Computed values

We ran LAK on r2SCAN geometries on an O atom (bonded to 4 In; 3.10 Å from the defect) at an O vacancy holding one H (charge -1; as H on metal; the missing O was bonded to 3 In; nearest metals In at 2.0 Å, In at 2.1 Å, In at 2.3 Å, In at 3.1 Å and In at 3.3 Å) in amorphous In-Ga-Zn oxide (In:Ga:Zn = 4:1:1) (remark: such values missed their lab check; a learned potential made the glass; metals trap two of the electrons, and in HSE06 such forms are almost never as stable as charge +1; includes a lasting rearrangement of the glass) and found that its ¹⁷O NMR quadrupolar coupling parameter C_Q is 1.35 MHz.
We ran r2SCAN+rVV10 with HSE06 band edges on K_Al in ordered Ga0.5Al0.5Sb (P-4m2) (ordered alloy) (remark: a further charge may be stable) and found that its highest stable charge state is 0.00 e and its lower end of the stable charge-state range is -2 e.
We ran HSE06 on r2SCAN+rVV10 geometries on cubic rocksalt (B1) ZnS with 50% magnesium substitution on the cation sublattice (zero stress, one Zn24Mg24S48 special quasirandom structure (SQS)) (remark: not checked against measurements) and found that its ΔE_v relative to wurtzite (anion alignment) is 0.47 eV and its conduction band edge position relative to the wurtzite conduction band edge, aligned at the anions is -1.71 eV.
We ran optB88-vdW//rev-vdW-DF2 on CCHCHCHCHC adsorbed on the Ir(100) surface (remark: the same calculation in rev-vdW-DF2 missed its lab check) and found that its E_f (vs. CH4(g), H2(g)) is 5.52 eV.
We ran one-shot HSE06 on r2SCAN+rVV10 orbitals and geometries on a free-standing (001) film of 6 cation layers cut from polar orthorhombic (Pca21) Hf0.5Zr0.5O2 (polar axis c, Hf and Zr in alternate planes, 1×2 cell, with 2 × (OH⁻ added on the positive face and H⁺ added on the negative face), doped with 1 Ca for Hf and 1 O vacancy per 53 Å² cell, dopants in the outermost cation layer at the polarization's positive face) (remark: not checked against measurements; includes a lasting rearrangement of the host) and found that its energy of solution per Ca ion, rock-salt CaO taken up, monoclinic HfO2 given off is -0.652 eV per Ca.
When a Zn atom (bonded to 4 O; 2.81 Å from the defect) at interstitial H (charge -1; as H on metal; nearest metals Ga at 1.6 Å, Zn at 2.1 Å, Zn at 2.8 Å, Ga at 2.9 Å and Zn at 3.5 Å) in amorphous Ga-Zn oxide (Ga:Zn = 2:1) is calculated with HSE06 on r2SCAN geometries (remark: such values missed their lab check; a learned potential made the glass; usually not the lowest form at this charge; includes a lasting rearrangement of the glass), the ⁶⁷Zn quadrupole coupling constant (C_Q) is -14.7 MHz.
When one He atom in La2O3 (amorphous) (lowest-energy site in one cell, centered 2.63 Å from the nearest atom of the pristine glass, shortest contact He–O 2.67 Å) is calculated with rev-vdW-DF2 on r2SCAN+rVV10 geometries (remark: not checked against measurements; a learned potential made the glass; a structure isn't fully relaxed), the incorporation energy relative to the isolated gas species (negative if bound) is 0.11 eV.
We ran rev-vdW-DF2 on CH3(ads) on Rh(211) (1.7 CH3C5H4/nm² preadsorbed) (in-plane cell area 1.78 nm²) (remark: this method missed its lab check on clean surfaces; the layer has a lower arrangement that the search missed; the clean surface's cell may differ in width) and found that its ΔΔE_ads vs. clean surface (positive = weaker binding) is -0.02 eV.
We ran LAK on r2SCAN geometries on an O atom (bonded to 4 In; to 3 In without the defect; 2.98 Å from the defect) at an O vacancy holding two H (charge +2; as one H on metal and a hydroxyl; the missing O was bonded to 2 In and 1 Ga; nearest metals Ga at 1.8 Å, In at 2.0 Å, In at 2.3 Å, In at 3.2 Å and In at 3.5 Å) in In-Ga-Zn oxide (amorphous, 10:1:1 metal atomic ratio) (remark: such values missed their lab check; a learned potential made the glass) and found that its ¹⁷O NMR quadrupolar coupling parameter C_Q is -1.85 MHz.
We ran r2SCAN+rVV10//rev-vdW-DF2 on Al(N(CH3)2)2 adsorbed on Al/Cu-terminated η2-CuAl(001) (axes b < c < a) (remark: the same calculation in rev-vdW-DF2 missed its lab check) and found that its E_form using solid Al and CH4, NH3 and H2 gases as references is 1.24 eV.
When the etch step F2(g) → F (on a further Ge and a further Si) + F (on the site's neighbour Si), with the surface's Ge-Si parted (the first reaction of F2 near the Ge-Si dimer bond of (*Ge)(*Si)(*SiF)GeF) on Si0.5Ge0.5(100)(2×1) with two F per dimer (one on each atom) (at a site with one Ge that starts bonded to F at 1.75, Si at 2.40, Si at 2.47 and Ge at 2.44 Å, 1.22 nm² cell) is calculated with r2SCAN+rVV10 (remark: not checked against measurements; one random arrangement of the alloy), the ΔE_ads prior to reaction (< 0 when bound) is -0.23 eV and the energy change on forming the product from the separated reactants is -6.71 eV.
When the reaction MoI4* + SiCl3* → MoI3* + SiCl3I* on Mo/Si-terminated tetragonal MoSi2(110) is calculated with rev-vdW-DF2 (remark: this method missed its lab check), the E_act vs. separately adsorbed reactants is 0.86 eV.
We ran DFT-r2SCAN on the W_Hf-Ba_Hf associate in monoclinic HfO2 (charge state 0) and found that its Bader atomic charge at a single Hf site (distance to defect centre: 4.4 Å) is 2.65 e.
We ran DFT-HSE06 on vacant Ga site near the interface of pseudomorphic Al0.25Ga0.75N on GaN(0001) (4.2 Å into Al0.25Ga0.75N from interface 1, Ga-face (0001) GaN against Al0.25Ga0.75N, site bonded to 4 N) (remark: one site in one model; the defect moves or rebonds away from this site; not converged with the cell's size; this method missed its lab check) and found that its (+3/0) charge transition level above the VBM of Al0.25Ga0.75N is 0.98 eV and its thermodynamic transition level (+3/0), energy below the conduction band edge of Al0.25Ga0.75N is 2.73 eV.
We ran ωB97M-V with measured sublimation enthalpies on the reaction Ru(CH3)Cp(CO)2(g) + 2 HCHO(g) → Ru(s) + 3 C2H2(g) + 4 CO(g) + 3 H2(g) (remark: this method missed its lab check) and found that its ΔH_rxn(298 K) is 6.77 eV.
When one Si atom on free-standing graphene with a six-atom hole (one ring) whose 6 rim atoms each carry one F is calculated with RPBE-D3(0) on r2SCAN+rVV10 geometries (remark: r2SCAN+rVV10 missed the one such barrier measured; a trap on the path costs more to leave; leaving the opening costs more; partly strain, at r2SCAN+rVV10's lattice constant), the barrier height for translocation through the sheet starting from where it lands is 0.53 eV.
When interstitial O near the a-Al2O3/a-In3GaZn2O8 interface (6.2 Å into the amorphous In3GaZn2O8 from interface 2, bonded to 1 In + 2 O at charge +2, bonded to 2 In + 1 Zn at charge -2, Fermi level at the VBM of amorphous In3GaZn2O8, against O2 molecules) is calculated with DFT-r2SCAN (remark: one site in one model; the defect moves or rebonds away from this site; its depth differs with its charge; not checked against measurements), the formation energy for a defect charge of -1 is 1.25 eV.
We ran DFT-r2SCAN on cobalt at the coincidence-lattice interface between the (111) face of Rh and the (001) face of TiN (area per solute 1.00 nm², supercell with 16:11 surface cells, rotation angle 4.3°, in-plane strains in TiN of 2.4% and -0.8%) (remark: this method missed its lab check; an idealized interface, with no sites tried inside the TiN; the host has moments that may be an artifact) and found that its ΔW_sep per solute atom (Rice-Wang), solute on the TiN fracture surface, negative for embrittlement is 2.50 eV and its change in work of separation per unit area, solute on the TiN fracture surface is 0.40 J/m².
We ran rev-vdW-DF2 on substitutional Rh at the Pt site 4.0 Å below the Si-terminated PtSi(011) surface (indices refer to a cell with b < a < c) and found that its vertical offset of Rh above the highest atoms of the clean substrate is -3.96 Å, its off-site displacement of Rh is 0.02 Å, its nearest Rh–Si separation is 2.37 Å, its nearest Rh–Pt separation is 2.87 Å, its Bader charge on Rh is -0.76 e and its maximum host-atom displacement is 0.07 Å.
When AlP (F-43m) with Be on 1.56% of the Al sites (3.8×10²⁰ cm⁻³) (periodic array of neutral dopants, at the undoped r2SCAN lattice, no spin-orbit coupling) is calculated with HSE06 on r2SCAN geometries (remark: this method missed its lab check), the theoretical doping-induced band gap change between the host-like band edges is -0.037 eV.
When a bilayer of GaSe-type GaInS2 (S-Ga-In-S from the bottom) on SnSe2 sliding from AbC AccA to AbC BaaB stacking (site letters run upward, cations lowercase and anions uppercase, layers constrained to equal in-plane lattice constants) is calculated with optB86b-vdW (remark: not checked against measurements), the in-plane lattice parameter a is 3.774 Å, the change in electrostatic potential difference across the slab (vacuum above minus vacuum below) is -56.6 mV and the switchable P_2D (half the absolute change in vertical dipole per area) is 0.250 pC/m.
We ran TASK on r2SCAN+rVV10 geometries on oxygen-doped 2H-MoTe2 (P63/mmc) at a doping concentration of 1.6×10²¹ cm⁻³ (6.25% of Te sites) (layered bulk crystal, periodic neutral dopants, pristine r2SCAN+rVV10 cell, no SOC) (remark: not checked against measurements) and found that its dopant-induced VB edge shift (host-core reference) is 0.356 eV, its spectral weight P_Km(k) of the valence band edge state is 59 %, its O-projected weight of the valence-band edge is 12 %, its CBM shift upon doping, with host-core alignment is 0.106 eV, its unfolded spectral weight of the conduction band minimum is 69 % and its proportion of the CBM wavefunction residing on O is 1.1 %.
When a single Zr adatom at a close-packed step on vicinal Au(100) is calculated with r2SCAN+rVV10 (remark: the adatom is metastable, as it's lower once it enters or rearranges the surface), the d(Au)_min at the bottom of the step is 2.66 Å, the Bader atomic charge at the step foot is 1.76 e and the unsigned Hirshfeld atomic spin moment at the foot of the step is 0.00 Bohr magnetons.
When the reaction O-H* + ZrCp(NMe2)3 → O-Zr(C5H5)(NMe2)2* + HNMe2 (first ligand exchange) on a-InGaZnO4 slab with a surface OH concentration of 6.9 per nm² (in-plane supercell area of 1.16 nm²) is calculated with r2SCAN+rVV10 (remark: not checked against measurements; one patch of a glass that a learned potential made), the ΔE_ads of the pre-reaction complex (negative when bound) is -2.64 eV, the reaction energy from separated reactants to separated products is -1.61 eV, the reaction energy from separated reactants to separated products at the most favorable site found is -2.65 eV, the E(adsorbed products before desorption) − E(separated reactants) is -2.16 eV and the energy of desorption of the volatile reaction product is 0.55 eV.
When an O atom (neighbours Ga at 1.83 Å (which has 4 O), Ga at 1.84 Å (4 O), Zn at 2.13 Å (4 O); 3.5 Å from the defect) at an O vacancy (charge +2; the missing O was bonded to 1 Ga and 2 Zn; nearest metals Ga at 1.9 Å, Zn at 2.6 Å, Zn at 3.0 Å, Ga at 3.0 Å and Zn at 3.6 Å) in a-GaZnO (Ga:Zn = 1:2) (spectrum broadened by 1 eV, photon energies calibrated using the experimental ZnO peak) is calculated with r2SCAN with a full core hole (remark: not checked against measurements; a learned potential made the glass), the cross section at the 1st of 3 maxima in the O K-edge NEXAFS spectrum is 0.99 Mb, the σ_peak (O K-edge, 2nd of 3 peaks) is 1.00 Mb and the absolute height of the 3rd of 3 oxygen K-edge absorption peaks is 0.50 Mb.
We ran PW6B95-D3(BJ)//ωB97X-D3(BJ) on the gas-phase oxidative addition TaHCp2 + N2H4 → TaH(NH2)2Cp2 (remark: the same calculation in ωB97M-V missed its lab check on activation energies; strong spin-orbit coupling is left out) and found that its H(TS) − H(separated reactants) at 298 K for triplet step 2 of 2 is 146.2 kJ mol⁻¹.
We ran DFT-HSE06 on H_i in a-In-Si-O (In:Si = 5:1) (Δμ = 0 relative to ½H2, E_F = CBM, sample 6 with 155 atoms) (remark: a learned potential made the glass; not checked against measurements) and found that its site-minimum formation energy, charge +1 is -1.54 eV and its formation energy at the most stable site in charge state -1 (hydride only at charge -1) is 0.71 eV.
We ran harmonic transition-state theory on RPBE//rev-vdW-DF2 on the reaction Ni(CH2CHCH2)2* → Ni(CH2CHCH2)(CH2CCH2)* + H* on Ni-terminated δ-Ni2Si(100) (axes b < a < c) precovered with 6.7 CH3 per nm² (in-plane cell area 1.05 nm²) (remark: the layer rearranges into a higher form than its reference, and a lower one may exist; may be too fast, as any rise to the separated fragments isn't counted) and found that its decadic logarithm of the reactive sticking coefficient at 300 °C in the absence of blocking by the layer is -22.7.
When a loss peak (mostly the antisymmetric C-H stretch of CH3 bonded to N) in the infrared difference spectrum (after less before, reacting groups only, field normal to the surface, 20 cm-1 line width) of the step O-H* + O-SiMe2(NMe2)* → (O)2SiMe2* + HNMe2 (earlier: SiMe2(NMe2)2 binds at O-H and loses NMe2 as HNMe2) on OH-terminated α-Al2O3(0001) with 15.3 bridging OH nm⁻² (in-plane cell area of 1.4 nm²) is calculated with r2SCAN+rVV10 (remark: not checked against measurements; the product may have lower forms), the magnitude of the negative IR difference peak per cell, as the intensity of one line of equal height is 19 km/mol.
When an ordered monolayer of the alkyne C8H6 (R-C≡CH → RCC* + ½ H2, R = phenyl) on Pt(111) (clean surface) is calculated with rev-vdW-DF2 (remark: not checked against measurements; a small difference, which magnifies errors; at one density or more, includes a rearrangement of the surface), the reaction energy ΔE_r per molecule inserted into the monolayer (from 4.28 to 5.00 molecules/nm², negative if downhill) is -1.9 eV.
When the band of the O-H stretch of weakly hydrogen-bonded OH bonded to Si (the higher in wavenumber of 2 such; one mode per cell) at the reacting site before the step Ga-O-H* + HfCl4 → Ga-O-HfCl3* + HCl (earlier: GaMe3 binds at O-H and loses Me as CH4, then H2O replaces the grafted group's Me with OH, releasing CH4 (twice)) on SiO2(101) (α-cristobalite, 4.9 single silanols/nm²) (in-plane cell area of 1.6 nm²) is calculated with r2SCAN+rVV10, the average bond length for the stretching mode is 0.964 Å, the longitudinal interatomic force constant (Cartesian IFC) of the bond is 48.9 eV/Å² and the H···O H-bond distance is 2.57 Å.
When a Zn atom (bonded to 5 O; 2.46 Å from the defect) at interstitial H (charge +1; as a hydroxyl; nearest metals Ga at 2.2 Å, Ga at 2.4 Å, Zn at 2.5 Å, In at 3.0 Å and In at 3.0 Å) in In-Ga-Zn oxide (amorphous, 3:2:1 metal atomic ratio) is calculated with LAK on r2SCAN geometries (remark: such values missed their lab check; a learned potential made the glass), the ⁶⁷Zn quadrupole coupling constant (C_Q) is -11.2 MHz.